DFT results

NaNbS2 (space group P63/mmc), -2.25% biaxial strain in the (0001) plane, other dimensions held by PBE (remark: without LO-TO splitting) → ω_max(Γ) 424 cm-1
trigonal MgZn3S2Se2 (space group P3m1) by PBEsol (remark: without LO-TO splitting) → ω_max(Γ) 362 cm-1
NiZnS2 (space group C2/m) by PW91 (remark: without LO-TO splitting) → ω_max(Γ) 352 cm-1
NaBiRu2O6 (space group P4mm) by MACE-MPA-0 (machine-learned potential) (remark: without LO-TO splitting) → ω_max(Γ) 692 cm-1
L12 Pd3Sn, +1% strain applied along the [111] axis by r²SCAN (remark: without LO-TO splitting) → ω_max(Γ) 199 cm-1
Cu6SeTe5 (space group Cm) by MACE-MPA-0 (machine-learned potential) (remark: without LO-TO splitting) → ω_max(Γ) 226 cm-1
rhombohedral titanium(III) oxide (Ti2O3) (space group R-3c) by GFN1-xTB (tight binding) (remark: without LO-TO splitting) → ω_max(Γ) 508 cm-1 [observed: highest zone-centre phonon 564 cm⁻¹ (298 K, Eg mode, Raman)]
hexagonal Al2SeS (space group P-6m2) by PBE+D3 (remark: without LO-TO splitting) → ω_max(Γ) 482 cm-1
tetragonal lanthanum oxychloride (LaOCl) (space group P4/nmm) by LDA (remark: without LO-TO splitting) → ω_max(Γ) 472 cm-1
trigonal InAl3N4 (space group P3m1) by PBEsol (remark: without LO-TO splitting) → ω_max(Γ) 807 cm-1
Mg4GeSiO8 (space group F-43m) by rigid-ion Morse (force field) (remark: without LO-TO splitting) → ω_max(Γ) 896 cm-1
HfZrO4 (space group P-4m2), at 6 GPa by PBEsol (remark: without LO-TO splitting) → ω_max(Γ) 677 cm-1
rhombohedral In5As4Sb (space group R3m) by GFN1-xTB (tight binding) (remark: without LO-TO splitting) → ω_max(Γ) 232 cm-1
tetragonal Cu2Co2PAs (space group P4mm) by PET-OMat-S (machine-learned potential) (remark: without LO-TO splitting) → ω_max(Γ) 409 cm-1
cubic LiTiAg2 (space group Fm-3m) by PBEsol (remark: without LO-TO splitting) → ω_max(Γ) 373 cm-1
tetragonal CdHgSe2 (space group P-4m2), (001) in-plane biaxial strain of +0.5% by Stillinger-Weber (force field) (remark: without LO-TO splitting) → ω_max(Γ) 243 cm-1